Calculated properties

thermal ALD of MoSi2 on Si-terminated hexagonal MoSi2(10-11) from Mo((CH3)3CN)2(N(CH3)2)2, then SiH3Cl, doses: 10 Pa for 2 s then 100 Pa for 10 s, with 5 s purges by a mean-field microkinetic model on optB88-vdW//rev-vdW-DF2 (worse than guessing on published processes) (remark: this model missed its lab check; growth from the precursor alone may be false; the model has no sink for the precursor's carbon, so any that stays limits growth; some by-products' volatility is assumed; saturation is unsure, as dense layers rebuild the surface; no growth of MoSi2, with solid SiC favoured; that may be false, as this functional puts deposition too far uphill) => net Mo loading per cycle at T = 400 °C 0.00 atoms/nm², net Si loading per cycle at T = 400 °C 0.00 atoms/nm²
Mo3Si(110) surface reaction MoOCl* → MoO* + Cl* (Si-terminated slab, 14.8 at./nm² of preadsorbed Si), periodic surface cell of 1.35 square nanometres by optB88-vdW//rev-vdW-DF2 (remark: the same calculation in rev-vdW-DF2 missed its lab check on clean surfaces' barriers; the layer has a lower arrangement that the search missed; the surface itself rearranges) => TS energy shift, covered minus clean surface, gas-referenced -0.37 eV
amorphous gallium zinc oxide with an atomic Ga:Zn ratio of 1:2, Zn atom (bonded to 4 O; 3.67 Å from the defect) at an O vacancy (charge 0; the missing O was bonded to 4 Zn; nearest metals Zn at 1.4 Å, Zn at 1.4 Å, Zn at 1.7 Å, Zn at 3.1 Å and Zn at 3.4 Å) by HSE06 on r2SCAN geometries (remark: such values missed their lab check; a learned potential made the glass) => C_Q(⁶⁷Zn) 18.5 MHz
initially bare InP(110), after adsorbing 10.9 I per nm², removal of one surface atom as InI3(g), 1.47 nm² cell by HSE06//r2SCAN+rVV10 (remark: not checked against measurements; a rebuilt layer, which a real surface needn't reach; an upper bound) => energy cost of removal at the easiest site found, with any ligands abstracted from the surface 0.29 eV
amorphous In-Ga-Zn oxide (In:Ga:Zn = 1:3:6), Ga atom (bonded to 4 O; 3.63 Å from the defect) at an O vacancy (charge +2; the missing O was bonded to 2 Ga and 2 Zn; nearest metals Zn at 2.1 Å, Ga at 2.5 Å, Zn at 2.5 Å, Ga at 3.3 Å and Ga at 3.3 Å) by DFT-r2SCAN (remark: such values missed their lab check; a learned potential made the glass; includes a lasting rearrangement of the glass) => ⁷¹Ga quadrupolar coupling constant C_Q -17.8 MHz, EFG tensor asymmetry 0.51
GaAlAs2 (P-4m2) with O on 6.25% of the As sites (1.4×10²¹ cm⁻³), ordered alloy, periodic array of neutral dopants, at the undoped r2SCAN lattice, site symmetry mm2, no spin-orbit coupling by HSE06 on r2SCAN geometries (remark: not checked against measurements; another form is close in energy, and other methods may prefer it) => calculated average position of the spin-majority impurity-derived gap band with respect to the valence band top 1.07 eV, calculated energy of the in-gap impurity band bottom in the majority-spin channel with respect to the valence band edge 0.61 eV, calculated top of the spin-up (majority) in-gap impurity band, referenced to the valence band top 1.17 eV, in-gap impurity band filling (majority spin) 100 %, fraction of the majority-spin in-gap impurity band localized on O 8 %, proportion of the impurity-induced majority-spin gap states on the oxygen atom's nearest neighbours 43 %
metathesis reaction WO2Cl2 + AlH(CH3)2 → WH(O)2Cl + Al(CH3)2Cl in the gas phase by transition-state theory with Eckart tunneling on PW6B95-D3(BJ)//ωB97X-D3(BJ) (remark: not checked against measurements; in ωB97M-V at 300 °C it's limited by collisions, so only an upper bound; overstated, as the saddle lies below the reactants) => log₁₀[k∞(100 °C)/(cm³ molec⁻¹ s⁻¹)] -9.5, log₁₀[k∞(200 °C)/(cm³ molec⁻¹ s⁻¹)] -9.4, log₁₀[k∞(300 °C)/(cm³ molec⁻¹ s⁻¹)] -9.4, log₁₀[k∞(400 °C)/(cm³ molec⁻¹ s⁻¹)] -9.6
an extra C atom in amorphous Ta75Si25, in one cell, at the highest saddle of the easiest endless path, with nearby atoms Ta 2.02, Ta 2.05, Ta 2.11, Ta 2.30, Ta 2.33 Å away, without zero-point energy by PBEsol on rescaled r2SCAN geometries (remark: not checked against measurements; for H in metallic glasses such barriers are mostly above the measured ones; a learned potential made the glass) => activation energy for carbon permeation per atom, relative to diamond 0.71 eV